DFT results

a regular Si-O bond near the interface of nitrided SiO2 on Si0.75Ge0.25(110) strained to Si (0.0 Å into the amorphous SiO2 from interface 1, total charge 0, reaction: among the atoms of Si-O + H2, a step that breaks H-H and forms Si-H and O-H) was studied in RPBE (remark: one path at one site in one model; not checked against measurements), where its initial-state energy relative to the isolated neutral site and gas-phase H<sub>2</sub> equals 0.82 eV and its E<sub>FS</sub> relative to neutral site + H<sub>2</sub>(g) equals 2.05 eV.
an O vacancy holding one H in amorphous In-Al-Zn oxide (In:Al:Zn = 3:1:2) was studied in HISS (remark: a learned potential made the glass; not checked against measurements; some of its traps are shallow in r2SCAN, and may ionise in a larger cell; at some sites another trap is over 1 eV lower), where its site-to-site standard deviation of the +1/-1 thermodynamic transition level equals 0.16 eV and its SD of the (+1/-1) CTL over sites, with any downhill hop taken in both charge states equals 0.20 eV.
Within PW6B95-D3(BJ)//ωB97X-D3(BJ), the gas-phase abstraction Rh(MeCp)(chd) + OH → Rh(cyclo[CH2CHCHCHCHCH])(MeCp) + H2O (chd: 1,3-cyclohexadiene) (remark: the same calculation in ωB97M-V missed its lab check on activation energies; part of the path wasn't followed, so the barrier may be higher) is found to have a doublet TS enthalpy relative to isolated reactants (T = 298 K) of -67.2 kJ mol⁻¹.
the reaction MoO2(acac)2* → MoO(acac)2* + O* on Mo(321) precovered with 5.4 CO per nm² (1.67 nm² cell, acac: acetylacetonate) was studied in optB88-vdW//rev-vdW-DF2 (remark: the same calculation in rev-vdW-DF2 missed its lab check on clean surfaces' barriers; the surface itself rearranges; the layer rearranges into a higher form than its reference, and a lower one may exist), where its reaction barrier measured from the adsorbed reactant equals 0.46 eV and its TS energy vs. gas-phase reactant equals -4.58 eV.
Re on In's site in bixbyite In2O3 (space group Ia-3) (on the In site with 6 O neighbours at a mean 2.19 Å, net spin 0 μB at charge +4 and 1 μB at charge +3) was studied in HISS + one-dimensional multiphonon theory with HSE06 coupling (remark: other routes probably dominate; depends on where the coupling is taken; such values missed their lab check badly, and real capture can be far faster), where its direct non-radiative multiphonon capture cross-section for electrons at room temperature, defect initially in charge state +4 equals 2.9e-23 cm².
N on C's site next to N on C's site in 4H-SiC (space group P63mc) (in its lowest form at each charge) was studied in DD-r²SCAN (remark: the pair may not be bound; not checked against measurements), where its (+2/+1) charge transition level above the VBM equals 3.03 eV, its pressure coefficient of the (+2/+1) transition level relative to the valence band maximum equals 5 meV/GPa and its d(E<sub>C</sub> − E<sub>T</sub>)/dp, +2/+1 level equals -2 meV/GPa.
the gas-phase protolysis SiH3N(CH3)2 + CH3CH(CH3)OH → SiH2(N(CH3)2)(OCH(CH3)2) + H2 was studied in ωB97M-V//ωB97X-D3(BJ) (remark: this method missed its lab check on activation energies), where its 298 K activation enthalpy for the singlet channel measured from the separated-reactant asymptote equals 106.5 kJ mol⁻¹.
Within harmonic transition-state theory on RPBE//rev-vdW-DF2, the reaction Ti(CH3)(NH3)Cp2* → Ti(CH3)Cp2* + NH3* on N/Ti-terminated TiN(100) is found to have a log10 k<sub>fwd</sub> (s⁻¹) at 200 °C of 9.1, a log10 k<sub>fwd</sub> (s⁻¹) at 300 °C of 9.8, a log10 k<sub>fwd</sub> (s⁻¹) at 400 °C of 10.4 and a log10(k<sub>rev</sub>/s⁻¹) at 300 °C, per site at unit coverages of 12.5.
Boron trapped by the silicon vacancy in Pd<sub>2</sub>Si (palladium silicide) (space group #189) (ground-state Si site, CN of B = 9 Pd, including the cost of creating the vacancy, B delivered from B<sub>2</sub>H<sub>6</sub> with H<sub>2</sub> evolved, Si to its elemental state) was studied in RPBE on rescaled r²SCAN geometries (remark: not checked against measurements), where its solution energy without ZPE correction equals 1.88 eV and its solution energy including r2SCAN zero-point energy equals 1.51 eV.
cyclo[CCCH<sub>2</sub>CH<sub>2</sub>CCCH<sub>2</sub>CH]* + O* → cyclo[CCCH<sub>2</sub>CH<sub>2</sub>CCCHCH]* + OH* on Ir(100) was studied in rev-vdW-DF2 (remark: not checked against measurements), where its Δ<sub>r</sub>E for separately adsorbed species equals -0.16 eV.
Within PBEsol on r²SCAN+rVV10 geometries, a free-standing (001) slab of polar orthorhombic (Pca21) Hf<sub>0.5</sub>Zr<sub>0.5</sub>O<sub>2</sub> with 6 cation layers (c-axis polar, Hf and Zr planes alternating, (1×2) cell, 2 OH⁻ adsorbed at the positive polar face and 2 H⁺ at the negative polar face, 2 Lu substituted for Hf and 1 O vacancy in each 53 Å² cell, dopants in the first cation layer of the positive polar face) (remark: not checked against measurements; includes a lasting rearrangement of the host; sensitive to the arrangement of H) is found to have a change in vacuum-level offset upon doping (positive-polarization face minus negative-polarization face) of 0.44 eV.
Within DD-r²SCAN, the B<sub>Si</sub>-P<sub>Si</sub> associate in low quartz (silica) (net magnetization 1 μB (q = -1), 0 μB (q = -2), metastable geometry for q = -1) (remark: one charge is never the lowest (negative U); the pair isn't bound at some charges; one vibration describes it poorly; such values missed their lab check) is found to have a HR factor, q = -1, starting at the q = -2 geometry of 68, a ħω_eff, charge state q = -1, along the -1/-2 configuration coordinate of 46 meV, a HR factor, q = -2, starting at the q = -1 geometry of 53, a ħω_eff, charge state q = -2, along the -1/-2 configuration coordinate of 54 meV and a free-to-bound emission linewidth at 0 K (hole capture in charge state -2) of 0.50 eV.
Within HSE06-D3(BJ)//r²SCAN+rVV10, the etch step (*Si)Ge(OH)3 + H(g) → *Si• + GeH(OH)3(g) (H• breaking the last Ge-Si back bond, from the Ge side) on Si(111) with a monolayer of H (one on each outermost Si atom) (periodic slab with a lateral area of 1.15 nm²) (remark: this method missed its lab check on barriers; for an etchant aimed at that atom, though a free one may go elsewhere; no saddle was found; semilocal DFT tends to lower or remove radicals' barriers) is found to have an overall energy barrier (largest increase from any state to a subsequent one, including desorption) of 0.40 eV.
A neutral N atom on Si's site in H-terminated Si(001)-(2×1) under −3.0% biaxial strain (periodic cell with a 2.22 nm² cross section) was studied in RPBE//r²SCAN+rVV10 (remark: r2SCAN+rVV10 missed its lab check; includes a rearrangement of the surface), where its segregation energy from the ninth atomic layer to the top atomic layer (negative if favourable) equals -0.70 eV, its segregation energy L9 → L3 (between dimer rows), negative if segregation is favoured equals 0.26 eV, its third-layer under-dimer-row segregation energy relative to the ninth layer, negative if favourable equals -0.48 eV, its ΔE<sub>seg</sub>, 9th-to-4th-layer inter-row site, negative = favorable equals 0.13 eV, its E<sub>seg</sub> from layer 9 to layer 4 under a dimer row, negative if favourable equals -0.32 eV and its segregation energy, ninth to sixth atomic layer, negative values favorable equals 0.03 eV.
V_Si near the interface of HfO<sub>2</sub> over SiO<sub>2</sub> on Si<sub>0.75</sub>Ge<sub>0.25</sub>(001) biaxially strained to Si (1.6 Å into the Si0.75Ge0.25 from interface 4, the lower (001) face of Si0.75Ge0.25 against SiO2, at a site bonded to 4 Si, Fermi level at the VBM of Si0.75Ge0.25, against Si) was studied in r2SCAN (remark: one site in one model; the defect moves or rebonds away from this site; not checked against measurements), where its defect formation energy in charge state +2 equals 4.34 eV.
Within rev-vdW-DF2, an ordered monolayer of the carboxylic acid C7HF5O2 (R-COOH → RCOO* + H*, R = pentafluorophenyl, H* on a surface anion) on clean GaN(10-10) surface (remark: this kind of calculation missed its lab check) is found to have an energetically most favorable coverage on a per-molecule basis (out of 2.43, 3.04 and 4.06) of 3.04 molecules/nm².
Within DD-RSH-CAM, Y on Cd's site in Mg3CdTe4 (space group P-43m) (an ordered alloy) (remark: a lower state may be missing; a charge may not be stable; this method missed its lab check on levels) is found to have a free-to-bound emission linewidth at room temperature (hole capture in charge state 0) of 0.46 eV.
Within r²SCAN-D4/SMD//B3LYP-D4, the aqueous Ge(SiH<sub>3</sub>)<sub>2</sub>(OH)-SiH<sub>3</sub> + HF + H<sub>3</sub>O⁺ reaction (Ge–Si cleavage, SiGe cluster model) (with 3 extra waters treated explicitly, 1 mol L⁻¹ preassembled etchant, direct pathway involving no adduct) (remark: this method missed its lab check; ωB97M-V's barriers for Ge and SiGe are far above those from measured etch rates) is found to have a ΔG‡ at 25 °C (maximum rise in G from the reactants or any prior minimum) of 159.9 kJ mol⁻¹ and a log₁₀(k<sub>TST</sub>/s⁻¹) per bond (25 °C, [preassociated etchant] = 1 M) of -15.2.
Within HSE06, a C atom (bonded to 1 C at 1.37 Å and 2 Si at 1.78 Å; bonded to the added C; 5.9 Å into the 4H-SiC from the interface at the Si face (0001) of 4H-SiC) at interstitial C (charge 0; spin moment 2 μB; 6.8 Å into the 4H-SiC from the interface at the Si face (0001) of 4H-SiC) in a stack of 4H-SiC with SiO<sub>2</sub> films on its polar faces (remark: one small model of the interface) is found to have a C IAO charge (ground state) of -0.65 e.
Within r2SCAN, Sc on Al's site next to a vacancy of N in wurtzite AlN (space group P63mc) (charge +1, atom: N with 3 Al at 1.87 to 1.88 Å and 1 Sc at 2.02 Å, 2.0 Å from the defect) (remark: leaves out electrons in basins with no nucleus) is found to have a ground-state partial charge on nitrogen from Bader analysis of -2.23 e and a defect-induced change in the Bader charge on nitrogen of 0.17 e.
An O atom (bonded to Mo) of intact adsorbed MoOCl4 on p(2×2) asymmetric-dimer reconstruction of clean Ge(100) (adsorbed at a surface density of 0.78 × 10¹⁴ per cm²) was studied in PBEsol ΔSCF on r²SCAN+rVV10 geometries (remark: not checked against measurements; at best metastable, as a reacted form is lower; less sure, as electrons probably drifted into a level that the hole pulls down), where its O 1s core-level shift (CLS) from the line of O bound to Mo in gas-phase MoOCl<sub>4</sub> equals -2.46 eV.
The reaction 1/2 S2(g) → S(surface) on pristine CoSi<sub>2</sub>(111) slab with Si-Co-Si trilayer termination after S adsorption at 8.2 per nm² (lateral cell area of 1.10 nm²) was studied in r²SCAN+rVV10 (remark: not checked against measurements; a rebuilt layer, which a real surface needn't reach), where its average reaction energy from zero to this coverage equals -2.13 eV and its coverage-averaged reaction energy, 3.6 nm⁻² → this coverage equals -2.15 eV.
Within r²SCAN with HSE06 band edges, the Au<sub>Ti</sub> defect in Pb<sub>2</sub>ZrTiO<sub>6</sub> (PZT 50/50) (space group #160) (remark: spin-orbit coupling matters here, and is left out; less sure for a partly filled d or f shell; a charge may not be stable; the host's gap is unsure) is found to have a (+1/0) charge transition level above the VBM of 1.47 eV, a (+1/0) charge transition level below the CBM of 2.41 eV, a (0/−1) charge transition level above the VBM of 1.47 eV and a (0/−1) charge transition level below the CBM of 2.41 eV.
sub-surface interstitial fluorine below tetragonal MoSi<sub>2</sub>(110) with Mo/Si termination (most favorable subsurface site in the 2.15–4.3 Å depth range for the most weakly adsorbed atom at a coverage of 5.6 F atoms per nm² (3 per supercell), the rest left on the surface) was studied in rev-vdW-DF2 (remark: run without spin, though it may be magnetic; metastable, as a structure with a displaced host atom lies over 1 eV lower), where its lowest of the three vibrational frequencies of F (host atoms fixed) equals 302 cm-1, its frequency ν of the second stiffest of the three localized F modes with the host held fixed equals 322 cm-1 and its frequency ν of the stiffest of the three localized F modes with the host held fixed equals 378 cm-1.